## hydrogen-passivated silicon (001) 2×1 surface at +3.0% strain parallel to the surface, reaction GeH4(g) + H* → GeH3* + H2(g) (exchange with a surface group; the two bonds swap partners) at a surface Si atom, 2.51 nm² slab cell
transition-state theory on HSE06-D3(BJ)//r2SCAN+rVV10 results
remark: not checked against measurements; a lower path may exist
log10 of the rate constant of crossing the barrier in s⁻¹ (from the adsorbed state, 800 °C): 0.9

## α-cristobalite SiO$_2$(101) surface with a single-silanol density of 4.9 nm⁻², reaction In-O-H* + Hf(NMe2)4 → In-O-Hf(NMe2)3* + HNMe2 (next cycle's ligand exchange; following O-H* + InMe3 → O-InMe2* + CH4 and then O-InMe2* + H2O → O-InMe(OH)* + CH4 and then O-InMe(OH)* + H2O → O-In(OH)2* + CH4; the grafted In is bonded to one O and one OH of the surface), 1.63 nm² slab cell
transition-state theory on rev-vdW-DF2//r2SCAN+rVV10 results
remark: r2SCAN+rVV10 missed its lab check on barriers; a barrierless path may exist; a lower path may exist; the products lie above the transition state
log10 of the rate constant of crossing the barrier in s⁻¹ (from the adsorbed state, 100 °C): 7.4
log10 of the rate constant of crossing the barrier in s⁻¹ (from the adsorbed state, 200 °C): 8.4
log10 of the rate constant of crossing the barrier in s⁻¹ (from the adsorbed state, 300 °C): 9.1
log10 of the rate constant of crossing the barrier in s⁻¹ (from the adsorbed state, 400 °C): 9.6